Simulation summary

crystal  case  theory  remark  activation energy for defect diffusion (charge +1, 100–400 °C) [eV]
hydrogen interstitial in low-density a-InGaZnO₄ with a density of 5.24 g cm⁻³  mean over samples  r2SCAN + transition-state theory  a learned potential made the glass; the activation energy is too high, to judge by measurements  1.21